Computed values

Cu₁₈Zn₂O₁₅ (space group I4₁/a, no. 88) | r2SCAN+rVV10 | shear modulus: 21 GPa | Young's modulus: 59 GPa
ScAlSiO₅ (space group Pnma, no. 62) | r²SCAN | formation energy: -3.3 eV/atom
Zn₃Fe₂SiS₈ (space group Aem2, no. 39) | r²SCAN | volume: 21 Å³/atom
SiO₂ (space group P6₃/mmc, no. 194) | r2SCAN+rVV10 | magnetic moment: 0.0 μB/atom